Calculated properties

When AgAl3Bi2Se2 (P-4m2) (at 3 GPa) is calculated with PBEsol, the volume is 26.5 A^3/atom.
We ran PBEsol on InSb3Al4N8 (R3m) (on the lattice of InGa3Al4N8) and found that its calculated E_gap is 0.00 eV.
We ran PET-MAD-S 1.6 (machine-learned potential) on Hf4IrZn3 (Pmmm) (remark: without LO-TO splitting) and found that its highest optical phonon frequency at Γ is 198 cm-1.
When Co4Si5 (I4/mmm) is calculated with SevenNet-0 (machine-learned potential), the ΔH_f is -0.23 eV/atom.